Simulation summary

Q: What does transition-state theory on HSE06-D3(BJ)//r2SCAN+rVV10 with a ωB97M-V cluster correction give for the etch step (*O)3Si(CH3) + H(g) → (*O)3Si(CH2•) + H2(g) (H• taking H) on α-cristobalite SiO$_{2}$(101) surface with 4.9 single silanols/nm² (simulation cell of 1.63 nm²) (remark: r2SCAN+rVV10 missed its lab check on barriers; semilocal DFT tends to lower or remove radicals' barriers)?
A: The log10 reaction rate (s⁻¹ per free site, from gas, 1 Torr, 25 °C) is -1.8, the log10 reaction rate (s⁻¹ per free site, from gas, 1 Torr, 250 °C) is 1.2 and the log10 reaction rate (s⁻¹ per free site, from gas, 1 Torr, 600 °C) is 2.9.